First-principles data

compound	space group	system	method	remark	result
a-In–Ga–Zn–O with cation ratio In:Ga:Zn = 2:1:3	-	O atom (neighbours Zn at 1.88 Å (which has 4 O), Zn at 1.91 Å (4 O), Zn at 1.93 Å (4 O); 2.98 Å from the defect) at an O vacancy (charge 0; the missing O was bonded to 2 In, 1 Ga and 1 Zn; nearest metals In at 2.3 Å, In at 2.4 Å, Zn at 2.5 Å, Ga at 3.0 Å and Zn at 3.2 Å), smeared by 1 eV, energy axis anchored to the peak position measured for ZnO	r2SCAN with half a core hole	not checked against measurements; a learned potential made the glass	O K-edge XAS peak cross-section (1st of 2 peaks) 1.36 Mb; X-ray absorption cross-section σ at the 2nd of 2 O K-edge peaks 0.58 Mb
amorphous GaZnO_x (Ga/Zn = 1/1)	-	O atom (bonded to 1 Ga and 2 Zn; 3.07 Å from the defect) at an O vacancy (charge +2; the missing O was bonded to 2 Ga and 1 Zn; nearest metals Zn at 1.6 Å, Ga at 2.2 Å, Ga at 2.6 Å, Zn at 3.2 Å and Ga at 3.3 Å)	LAK on r2SCAN geometries	such values missed their lab check; a learned potential made the glass; includes a lasting rearrangement of the glass; the sign means little, as η is near 1	C_Q(¹⁷O) -3.64 MHz
β-N4Si3	-	Ge_Si-Mg_Si complex, charge -1, spin 1/2, about Cs symmetry, nucleus: Si with 4 N at 1.72 to 1.74 Å, 3.41 Å from the atom with the most spin, mean of 2 alike	PBEsol on HSE06 geometries	-	net spin within the atom's Voronoi cell 0.001 electrons
(111) face of TiN with NH filling all positions of the missing next nitrogen layer	-	surface N atom (bonded to H and 3 Ti, and to Ti of the adsorbate; 0.1 Å above the adsorbate-free surface's top heavy atom; one of 2 alike) beside the adsorbed product of the step N-TiCl3* + H → N-TiCl2* + HCl (earlier: TiCl4 binds at N-H and loses Cl as HCl), adsorption density 1.08 nm⁻²	r2SCAN ΔSCF on r2SCAN+rVV10 geometries	its lab check passed, but had no case like this; an idealized termination; the product may have lower forms	E_B(N 1s) (E_F = 0, calibrated to one experimental line) 397.16 eV; N 1s core-level shift with respect to the substrate line -0.06 eV; ΔBE_initial(N 1s) vs. substrate peak -0.54 eV; final-state relaxation term in BE(N 1s) − BE(substrate N 1s) 0.48 eV
O vacancy near the interface of orthorhombic Hf0.5Zr0.5O2(100) on amorphous SiO2	-	1.8 Å into the orthorhombic Hf0.5Zr0.5O2 from interface 1, total charge +2, reaction: H in the O vacancy + H on a nearby anion → the vacancy + H2	HISS + transition-state theory with a kT/h prefactor	one path at one site in one model; the vacancy has moved by the end; may include a change elsewhere in the stack; not checked against measurements	log10 of the reverse-reaction rate per second with zero-point vibrational energy correction, 125 °C -31.7; log10 of the reverse-reaction rate per second with zero-point vibrational energy correction, 400 °C -13.2
hexagonal wurtzite CdS (P6₃mc) containing 5.5×10²⁰ I per cm³ on S sites, 2.78% of them	-	periodic dopant array, charge state q = 0, cell fixed to the undoped r2SCAN+rVV10 lattice, no SOC	TASK on r2SCAN geometries	the same calculation in HSE06 missed its lab check	calculated ΔE_g (undoped host, same electron density, jellium background) -0.049 eV; upward shift of the absorption onset energy (pristine host, same electron density, uniform neutralising background) 0.926 eV; m*_opt (undoped host + jellium, same electron concentration) 0.394 m_e; bare plasma energy of the jellium-doped host at the same electron density 1.39 eV
Ta2C	P-3m1	interstitial Rh	r2SCAN	not checked against measurements	dissolution energy of Rh, referenced to bulk Rh 5.25 eV
a single Ir adatom on graphene under 1.5% of biaxial tension	-	-	r2SCAN+rVV10	-	shortest distance to an C atom at the transition state of the lowest-barrier hop 2.02 Å; adatom z coordinate at the saddle point of the easiest hop, with the clean surface's topmost atom at z = 0 1.94 Å; Bader charge at the saddle point of the lowest-barrier hop 0.15 e; abs(m_s) of the adatom from Hirshfeld partitioning, saddle point of the lowest-barrier hop 0.84 Bohr magnetons
a-SiO2 surface with an areal OH density of 4.1 × 10¹⁴ cm⁻²	-	reaction O-H* + O-La(OH)2* → (O)2La(OH)* + H2O (condensation; following O-H* + LaCp3 → O-La(C5H5)2* + CpH and then O-La(C5H5)2* + H2O → O-La(C5H5)(OH)* + CpH and then O-La(C5H5)(OH)* + H2O → O-La(OH)2* + CpH; the grafted La is bonded to two O and three OH of the surface), lateral cell size 1.45 nm²	HSE06-D3(BJ)//r2SCAN+rVV10	one patch of a glass that a learned potential made; the initial surface has a lower form	calculated initial band gap E_g of the thin slab with its surface states 6.50 eV; vacuum-aligned highest occupied eigenvalue of the initial slab -8.05 eV; E_LUMO of the slab vs. vacuum (before the step) -1.55 eV
heavily sulfur-doped GaSb (F-43m, 1.1×10²¹ dopant atoms/cm³ on 6.25% of the antimony sites)	-	periodic dopant array, charge state q = 0, cell fixed to the undoped r2SCAN+rVV10 lattice, no SOC	TASK on r2SCAN geometries	not checked against measurements	dopant-induced shift of the lowest CBM sublevel -0.474 eV; lowest-sublevel spectral weight of the split conduction band minimum (CBM) 82 %; energy shift on doping of the second-lowest component of the split conduction band minimum 1.041 eV; unfolding weight of the second CBM sublevel in order of increasing energy 13 %
amorphous-phase TiSi2O6	-	one HCl molecule, at one cell's bottleneck, in a ring of 2 Ti, 4 Si and 6 O atoms, centred 1.8 Å from the nearest atom of the undisturbed glass, closest contact H to O 2.14 Å	r2SCAN+rVV10	a learned potential made the glass; for the intact gas, which may also react with the glass	jump length across the barrier 6.7 Å; max. net displacement of a matrix atom in the diffusion jump 0.5 Å; single-hop migration barrier from the shallower site (coarser settings) 0.79 eV; barrier height of that single hop above the lower of its two minima, at coarser numerical settings 1.78 eV
cubic Mo	#229	mixed edge-screw dislocation with b = 1/2⟨111⟩ and its line at 71° to the Burgers vector, 1/2⟨111⟩(110) slip system, dislocation line along ⟨111⟩, dipole array with a core–core distance of 22 Å	PBEsol	not checked against measurements	core energy for a core radius of one Burgers vector 0.574 eV/Å; excess volume per unit length of dislocation line 2.5 Å³/Å
*Rh(CH2CHCH2)(CO)2 → *Rh(CH2CHCH)(CO)2 + *H on Rh(111) predosed with oxygen to 7.9 atoms nm⁻²	-	lateral cell area: 1.01 nm²	rev-vdW-DF2	the barrier may be too high, as the path starts above the reactants' lowest state; the layer rearranges into a higher form than its reference, and a lower one may exist; the search may have missed a lower arrangement of the layer	d(C–H) at the transition state for the bond being cleaved 1.68 Å; absolute value of the transition-state imaginary frequency, frozen slab 643 cm-1; net Bader charge on the adsorbate in the activated complex 0.12 e; ZPE correction to the forward barrier -0.15 eV
solid Mn(C12H28NP2S2)2 (C12H28NP2S2 has SMILES CC(C)P(=S)(N=P([S-])(C(C)C)C(C)C)C(C)C)	-	molecular solid, space group: P-1, formula units per primitive cell: 2	rev-vdW-DF2	-	average Mn-S bond distance 2.406 Å; closest intermolecular C···C contact 3.19 Å; smallest intermolecular C–H separation 2.67 Å; closest intermolecular H···H contact 2.19 Å
reaction TiCpCl3* + Si* → TiCpCl2* + SiCl* on Si-terminated C54-TiSi2(111) precovered with 8.8 Si per nm²	-	lateral cell area: 1.82 nm²	rev-vdW-DF2	this method missed its lab check on clean surfaces' barriers; the saddle has no imaginary mode on a rigid slab; the surface itself rearranges; the search may have missed a lower arrangement of the layer	ΔE‡ from the separately adsorbed reactants 1.03 eV
missing As atom near the interface of an Al2O3 film on In0.5Ga0.5As(110)	-	0.6 Å into the In0.5Ga0.5As from interface 1, the upper (110) face of In0.5Ga0.5As against Al2O3, at a site bonded to 1 Al + 2 Ga + 1 In	HISS	one site in one model; includes a wider rearrangement of the stack; not converged with the cell's size; the same calculation in HSE06 missed its lab check	disproportionation energy U_eff for 2 D^q → D^(q+1) + D^(q−1), q = 0 -0.45 eV
AlH(CH3)Cl(ads) on Ni2Al3(10-11) with Al termination	-	-	detailed balance with unit sticking on RPBE//rev-vdW-DF2	the same calculation in rev-vdW-DF2 missed its lab check on binding energies	log10 of the desorption rate constant in s⁻¹ at 200 °C -0.1; log10 of the desorption rate constant in s⁻¹ at 300 °C 2.9; log10 of the desorption rate constant in s⁻¹ at 400 °C 5.0
cubic MgSe8Zn7	#216	F_Se defect, ordered alloy, 16e site, 3Zn+1Mg neighbours, mean bond 2.47 Å, μ_i set to the pure elemental phases	HSE06	not checked against measurements	energy of defect formation with the Fermi level at the gap centre -1.85 eV; most stable charge state with the Fermi level at midgap 1 e; defect formation energy at the valence band maximum (q = +1) -3.10 eV; defect formation energy at the valence band maximum (q = -1) 1.26 eV
cubic Mo3Si	#223	Cr_Si defect	optB86b-vdW on r2SCAN geometries	not checked against measurements	Cr impurity formation energy, referenced to bulk Cr and bulk Si 1.96 eV
4H-SiC	P63mc	S on C's site next to Ti on Si's site, 4H polytype, charge +1, spin 1/2, on the quasi-cubic site of C and the quasi-cubic site of Si, about Cs symmetry, nucleus: Ti with 4 C at 1.97 to 2.40 Å, 1 S at 2.39 Å and 1 Si at 2.64 Å, part of the defect and with the most spin	r2SCAN on HSE06 geometries	not checked against measurements; not fully relaxed	⁴⁷Ti QCC 38.9 MHz
AlH(CH3)2* dissociation to AlH(CH3)* and CH3* on the Al-terminated Al3Ti(110) surface at a precoverage of 10.0 Cl nm⁻²	-	lateral cell area: 1.4 nm²	rev-vdW-DF2	this method missed its lab check on clean surfaces' barriers; the layer has a lower arrangement that the search missed; the surface itself rearranges; may include a further rebuilding of the surface; only an estimate, as no saddle converged; it binds differently on the clean surface; the clean surface's value is doubtful	E_TS(covered) − E_TS(clean), both relative to the gas phase 1.19 eV
amorphous Ta3N5	-	reaction Ta-N + H2S → Ta-SH + H-N of one molecule with one Ta-N bond, at one 2.09 Å bond picked as typical, with the attacked Ta bonded to 5 N, and the leaving N to 4 Ta at angles of 97°, 99° and 148° to the bond	PBE0-D3(BJ) on r2SCAN+rVV10 geometries	a learned potential made the glass; the attacked bond doesn't fully break	calculated Γ-point band gap of the cell at the transition state 2.94 eV; calculated HOMO–LUMO gap of the product cell at Γ 2.88 eV
corundum (Al2O3)	-	Ca_Al-Va_Al complex, charge -3, spin 1/2, about C1 symmetry, nucleus: O with 4 Al at 1.87 to 2.05 Å, 2.74 Å from the atom with the most spin	r2SCAN on HSE06 geometries	in a test radical the isotropic part was over 25% off the all-electron value	isotropic hyperfine interaction with the oxygen-17 nucleus -7.92 MHz; anisotropic ¹⁷O hyperfine coupling constant b (A∥ = a + 2b) -6.73 MHz
amorphous InZnO_x (In/Zn = 1/5)	-	O atom (neighbours Zn at 1.95 Å (which has 4 O), In at 2.11 Å (6 O), In at 2.14 Å (6 O); 3.74 Å from the defect) at an O vacancy with one H 2.7 Å away (charge -1; as H on metal; the missing O was bonded to 4 Zn; the metals nearest to the vacant site are Zn at 1.6 Å, Zn at 1.7 Å, Zn at 1.7 Å, Zn at 2.8 Å and Zn at 3.1 Å)	LAK on r2SCAN geometries	such values missed their lab check; a learned potential made the glass; metals trap two of the electrons, and in HSE06 such forms are almost never as stable as charge +1	C_Q(¹⁷O) -3.86 MHz; η (EFG) 0.73